When the reaction C2* → 2 C* on Mo/Si-terminated tetragonal MoSi2(110) is calculated with harmonic transition-state theory on r2SCAN+rVV10//rev-vdW-DF2 (remark: the same calculation in rev-vdW-DF2 missed its lab check on barriers; a much lower path may exist), the log10 of the forward rate constant in s⁻¹ (200 °C) is -10.1, the log10 of the forward rate constant in s⁻¹ (300 °C) is -6.0, the log10 of the forward rate constant in s⁻¹ (400 °C) is -3.1 and the log10 of the backward rate constant in s⁻¹ (300 °C, per site at unit coverages) is -10.4. We ran harmonic transition-state theory on r2SCAN+rVV10//rev-vdW-DF2 on the decomposition of surface-bound BH₃ to surface-bound BH₂ and H on Mo(110) with 2.7 coadsorbed N(CH₃)₂ per nm² (1.12 nm² cell) (remark: the same calculation in rev-vdW-DF2 missed its lab check on clean surfaces' barriers) and found that its log10 of the forward rate constant in s⁻¹ (200 °C) is 11.2, its log10 of the forward rate constant in s⁻¹ (300 °C) is 11.6, its log10 of the forward rate constant in s⁻¹ (400 °C) is 11.9 and its log10 of the backward rate constant in s⁻¹ (300 °C, per site at unit coverages) is 7.4. We ran harmonic transition-state theory on rev-vdW-DF2 on H transfer from adsorbed CH₂CHNH₂ to the Ni/Si-terminated NiSi(010) surface (unit cell with b < a < c) to give CHCHNH₂* and H* (remark: this method missed its lab check on barriers) and found that its log10 of the forward rate constant in s⁻¹ (200 °C) is -1.6, its log10 of the forward rate constant in s⁻¹ (300 °C) is 1.0, its log10 of the forward rate constant in s⁻¹ (400 °C) is 2.9, its log10 of the backward rate constant in s⁻¹ (300 °C, per site at unit coverages) is 5.1 and its log10 of the reaction probability per collision from the gas (300 °C) is 0.0. When the elementary step CH₃CH₂OH* + * → CH₃CHOH* + H* on Pt(111) is calculated with harmonic transition-state theory on optB88-vdW//rev-vdW-DF2 (remark: the same calculation in rev-vdW-DF2 missed its lab check on barriers), the log10 of the forward rate constant in s⁻¹ (200 °C) is 7.3, the log10 of the forward rate constant in s⁻¹ (300 °C) is 8.3, the log10 of the forward rate constant in s⁻¹ (400 °C) is 9.0, the log10 of the backward rate constant in s⁻¹ (300 °C, per site at unit coverages) is 5.6 and the log10 of the reaction probability per collision from the gas (300 °C) is -1.9. When the reaction Ni(EtCp)2* → Ni(EtCp)* + (EtCp)* on Al/Ni-terminated NiAl(110) precovered with 21.9 Ni per nm² (1.64 nm² cell) is calculated with harmonic transition-state theory on r2SCAN+rVV10//rev-vdW-DF2 (remark: the same calculation in rev-vdW-DF2 missed its lab check on clean surfaces' barriers; may include the slab's own magnetism; the program warned about an electronic state; the path may rise further; only an estimate, as no saddle converged; may be too fast, as any rise to the separated fragments isn't counted), the log10 of the forward rate constant in s⁻¹ (200 °C) is 4.1, the log10 of the forward rate constant in s⁻¹ (300 °C) is 5.6, the log10 of the forward rate constant in s⁻¹ (400 °C) is 6.6 and the log10 of the reaction probability per collision from the gas (300 °C) is 0.0. When CH₃CH₂OH(a) → CH₂CH₂OH(a) + H(a) on Ru(0001) precovered with 1.3 2,3-dimethylbutadiene/nm² (1.59 nm² cell, dmbd: 2,3-dimethylbutadiene) is calculated with harmonic transition-state theory on optB88-vdW//rev-vdW-DF2 (remark: the same calculation in rev-vdW-DF2 missed its lab check on clean surfaces' barriers), the log10 of the forward rate constant in s⁻¹ (200 °C) is 5.4, the log10 of the forward rate constant in s⁻¹ (300 °C) is 6.5, the log10 of the forward rate constant in s⁻¹ (400 °C) is 7.4 and the log10 of the backward rate constant in s⁻¹ (300 °C, per site at unit coverages) is 6.9. When the elementary step CH₂CH(CH₂)O* + * → CH₂CH(CH)O* + H* on Rh(100) is calculated with harmonic transition-state theory on rev-vdW-DF2 (remark: this method missed its lab check on barriers), the log10 of the forward rate constant in s⁻¹ (200 °C) is 7.1, the log10 of the forward rate constant in s⁻¹ (300 °C) is 8.1, the log10 of the forward rate constant in s⁻¹ (400 °C) is 8.9 and the log10 of the backward rate constant in s⁻¹ (300 °C, per site at unit coverages) is 7.9. We ran harmonic transition-state theory on r2SCAN+rVV10//rev-vdW-DF2 on the decomposition of chemisorbed or physisorbed CH₂N(CH)CH₂CH₂N to surface-bound CHN(CH)CH₂CH₂N and H on Co/Si-terminated CoSi₂(110) (remark: the same calculation in rev-vdW-DF2 missed its lab check on barriers) and found that its log10 of the forward rate constant in s⁻¹ (200 °C) is 9.7, its log10 of the forward rate constant in s⁻¹ (300 °C) is 10.4, its log10 of the forward rate constant in s⁻¹ (400 °C) is 10.9 and its log10 of the backward rate constant in s⁻¹ (300 °C, per site at unit coverages) is 8.9. We ran harmonic transition-state theory on optB88-vdW//rev-vdW-DF2 on the reaction Hf(NH3)Cp2* → Hf(NH3)(Cp)* + (Cp)* on Hf/N-terminated HfN(100) (remark: the same calculation in rev-vdW-DF2 missed its lab check on barriers; the barrier may be far too high, as the path may not begin at the reactant's lowest pose) and found that its log10 of the forward rate constant in s⁻¹ (200 °C) is 8.7, its log10 of the forward rate constant in s⁻¹ (300 °C) is 9.7, its log10 of the forward rate constant in s⁻¹ (400 °C) is 10.5 and its log10 of the backward rate constant in s⁻¹ (300 °C, per site at unit coverages) is 8.0. We ran harmonic transition-state theory on rev-vdW-DF2 on SiH₃N(CH₃)₂(ads) → SiH₂N(CH₃)₂(ads) + H(ads) on Si-terminated IrSi(011), axes b < a < c, at an Si precoverage of 7.6 nm⁻² (1.57 nm² cell) (remark: this method missed its lab check on clean surfaces' barriers; may be too fast, as any rise to the separated fragments isn't counted) and found that its log10 of the forward rate constant in s⁻¹ (200 °C) is 9.7, its log10 of the forward rate constant in s⁻¹ (300 °C) is 10.1, its log10 of the forward rate constant in s⁻¹ (400 °C) is 10.3 and its log10 of the reaction probability per collision from the gas (300 °C) is -0.2. We ran harmonic transition-state theory on RPBE//rev-vdW-DF2 on the reaction C2H6* → C2H5* + H* on Si-terminated HfSi(210) (axes b < c < a) and found that its log10 of the forward rate constant in s⁻¹ (200 °C) is 0.1, its log10 of the forward rate constant in s⁻¹ (300 °C) is 2.2, its log10 of the forward rate constant in s⁻¹ (400 °C) is 3.7, its log10 of the backward rate constant in s⁻¹ (300 °C, per site at unit coverages) is 9.9 and its log10 of the reaction probability per collision from the gas (300 °C) is -13.5. When the reaction HCl* + O* → OH* + Cl* on Si/Ti-terminated Ti₅Si₃(0001) is calculated with harmonic transition-state theory on RPBE//rev-vdW-DF2 (remark: the program warned about an electronic state; an adsorbed atom has sunk below the surface), the log10 of the forward rate constant in s⁻¹ (200 °C, per site at unit coverages) is 12.0, the log10 of the forward rate constant in s⁻¹ (300 °C, per site at unit coverages) is 12.1 and the log10 of the forward rate constant in s⁻¹ (400 °C, per site at unit coverages) is 12.1. We ran harmonic transition-state theory on r2SCAN+rVV10//rev-vdW-DF2 on the reaction Ru(CH3C(O)CHC(CH2)O)(acac)(CO)2* → Ru(acac)(CO)2* + CH3C(O)CHC(CH2)O* on Al/Ru-terminated RuAl(110) (acac: acetylacetonate) (remark: the same calculation in rev-vdW-DF2 missed its lab check on barriers; the barrier may be far too high, as the path may not begin at the reactant's lowest pose; the slab's lower magnetic state isn't used) and found that its log10 of the forward rate constant in s⁻¹ (200 °C) is 7.1, its log10 of the forward rate constant in s⁻¹ (300 °C) is 8.5, its log10 of the forward rate constant in s⁻¹ (400 °C) is 9.4 and its log10 of the backward rate constant in s⁻¹ (300 °C, per site at unit coverages) is 4.0. We ran harmonic transition-state theory on r2SCAN+rVV10//rev-vdW-DF2 on splitting of chemisorbed AlH₃Cl into adsorbed AlH₃ and a chlorine adatom on Al-terminated Ni₂Al₃(10-11) (remark: the same calculation in rev-vdW-DF2 missed its lab check on barriers) and found that its log10 of the forward rate constant in s⁻¹ (200 °C) is 8.8, its log10 of the forward rate constant in s⁻¹ (300 °C) is 9.5, its log10 of the forward rate constant in s⁻¹ (400 °C) is 10.0 and its log10 of the backward rate constant in s⁻¹ (300 °C, per site at unit coverages) is 8.2. We ran harmonic transition-state theory on r2SCAN+rVV10//rev-vdW-DF2 on the reaction Cu(P(CH3)3)(Cp)* → Cu(Cp)* + P(CH3)3* on Al-terminated θ-CuAl2(001) precovered with 15.9 Al per nm² (1.83 nm² cell) (remark: the same calculation in rev-vdW-DF2 missed its lab check on clean surfaces' barriers; an adsorbed state may be short-lived; may be too fast, as any rise to the separated fragments isn't counted) and found that its log10 of the forward rate constant in s⁻¹ (200 °C) is 7.2, its log10 of the forward rate constant in s⁻¹ (300 °C) is 8.2 and its log10 of the forward rate constant in s⁻¹ (400 °C) is 8.9. When the reaction Sc(acac)3* → Sc(CH3C(O)CHC(CH2)O)(acac)2* + H* on Al/Sc-terminated Al3Sc(111) precovered with 2.5 CH3CH(CH2)CH3 per nm² (2.03 nm² cell, acac: acetylacetonate) is calculated with harmonic transition-state theory on RPBE//rev-vdW-DF2 (remark: may be too fast, as any rise to the separated fragments isn't counted; the reactant is unbound in this method, so this means little), the log10 of the forward rate constant in s⁻¹ (200 °C) is 3.1, the log10 of the forward rate constant in s⁻¹ (300 °C) is 4.8 and the log10 of the forward rate constant in s⁻¹ (400 °C) is 6.1. We ran harmonic transition-state theory on rev-vdW-DF2 on the reaction Ir(CH2CHCH2)3* → Ir(CH2CHCH2)2(CH2CHCH)* + H* on Ir(211) precovered with 5.5 H per nm² (1.82 nm² cell) (remark: this method missed its lab check on clean surfaces' barriers; the barrier may be too high, as the path starts above the reactants' lowest state; may be too fast, as any rise to the separated fragments isn't counted) and found that its log10 of the forward rate constant in s⁻¹ (200 °C) is 7.8, its log10 of the forward rate constant in s⁻¹ (300 °C) is 8.7 and its log10 of the forward rate constant in s⁻¹ (400 °C) is 9.4. We ran harmonic transition-state theory on r2SCAN+rVV10//rev-vdW-DF2 on the elementary step cyclo[CH(SiCl₃)CHCHCHCH]* → C5H5* + SiCl₃* on Si-terminated ZrSi₂(021) (axes c < a < b) (remark: the same calculation in rev-vdW-DF2 missed its lab check on barriers) and found that its log10 of the forward rate constant in s⁻¹ (200 °C) is -7.3, its log10 of the forward rate constant in s⁻¹ (300 °C) is -3.5, its log10 of the forward rate constant in s⁻¹ (400 °C) is -0.8, its log10 of the backward rate constant in s⁻¹ (300 °C, per site at unit coverages) is -8.5 and its log10 of the reaction probability per collision from the gas (300 °C) is -8.3. When the reaction SiCH3* → CH3* + Si* on Si-terminated NiSi2(111) precovered with 5.2 CH3 per nm² (1.15 nm² cell) is calculated with harmonic transition-state theory on r2SCAN+rVV10//rev-vdW-DF2 (remark: the same calculation in rev-vdW-DF2 missed its lab check on clean surfaces' barriers), the log10 of the forward rate constant in s⁻¹ (200 °C) is 0.4, the log10 of the forward rate constant in s⁻¹ (300 °C) is 2.5, the log10 of the forward rate constant in s⁻¹ (400 °C) is 4.1 and the log10 of the backward rate constant in s⁻¹ (300 °C, per site at unit coverages) is 1.6. We ran harmonic transition-state theory on optB88-vdW//rev-vdW-DF2 on the reaction Ti(CH3)2Cp2* → Ti(CH2)(CH3)Cp2* + H* on Si-terminated C54-TiSi2(111) precovered with 13.2 H per nm² (1.82 nm² cell) (remark: the same calculation in rev-vdW-DF2 missed its lab check on clean surfaces' barriers; the surface itself rearranges; the layer rearranges into a lower form than its reference; the layer has a lower arrangement that the search missed; the barrier may be too high, as the path starts above the reactants' lowest state; counts from the reactant's rearranged layer; the top may be too high, as its layer is in a higher form than the reactant's; the search may have missed a lower arrangement of the layer; may include a further rebuilding of the surface; only an estimate, as no saddle converged; may be too fast, as any rise to the separated fragments isn't counted) and found that its log10 of the forward rate constant in s⁻¹ (200 °C) is -9.6, its log10 of the forward rate constant in s⁻¹ (300 °C) is -5.8 and its log10 of the forward rate constant in s⁻¹ (400 °C) is -3.1. When decomposition of adsorbed Ni(C₂H₄)Cl to adsorbed NiCl and adsorbed C₂H₄ on the Ni(111) surface is calculated with harmonic transition-state theory on r2SCAN+rVV10//rev-vdW-DF2 (remark: the same calculation in rev-vdW-DF2 missed its lab check on barriers), the log10 of the forward rate constant in s⁻¹ (200 °C) is 8.1, the log10 of the forward rate constant in s⁻¹ (300 °C) is 8.7, the log10 of the forward rate constant in s⁻¹ (400 °C) is 9.2 and the log10 of the backward rate constant in s⁻¹ (300 °C, per site at unit coverages) is 11.6. When cleavage of CNH* into CN* + H* on a D0₂₃ ZrAl₃(110) slab terminated by Al is calculated with harmonic transition-state theory on r2SCAN+rVV10//rev-vdW-DF2 (remark: the same calculation in rev-vdW-DF2 missed its lab check on barriers), the log10 of the forward rate constant in s⁻¹ (200 °C) is 4.1, the log10 of the forward rate constant in s⁻¹ (300 °C) is 5.8, the log10 of the forward rate constant in s⁻¹ (400 °C) is 7.0 and the log10 of the backward rate constant in s⁻¹ (300 °C, per site at unit coverages) is 0.0. We ran harmonic transition-state theory on optB88-vdW//rev-vdW-DF2 on Al(CH₃)₂Cl₂* → Al(CH₃)₂Cl* + Cl* on Al/Cu-terminated η2-CuAl(001) (axes b < c < a) (remark: the same calculation in rev-vdW-DF2 missed its lab check on barriers; no saddle, as the path falls straight to the products) and found that its log10 of the forward rate constant in s⁻¹ (200 °C) is 12.1, its log10 of the forward rate constant in s⁻¹ (300 °C) is 12.1, its log10 of the forward rate constant in s⁻¹ (400 °C) is 12.1 and its log10 of the backward rate constant in s⁻¹ (300 °C, per site at unit coverages) is 11.4. When the reaction Si₃H₈* → SiH₃SiHSiH₃* + H* on Si-terminated Mo₃Si(110) precovered with 3.7 N(CH₃)₂ per nm² (1.35 nm² cell) is calculated with harmonic transition-state theory on RPBE//rev-vdW-DF2 (remark: the layer rearranges into a higher form than its reference, and a lower one may exist; an adsorbate has partly split; the search may have missed a lower arrangement of the layer), the log10 of the forward rate constant in s⁻¹ (200 °C) is 12.3, the log10 of the forward rate constant in s⁻¹ (300 °C) is 12.5, the log10 of the forward rate constant in s⁻¹ (400 °C) is 12.6 and the log10 of the backward rate constant in s⁻¹ (300 °C, per site at unit coverages) is 8.8.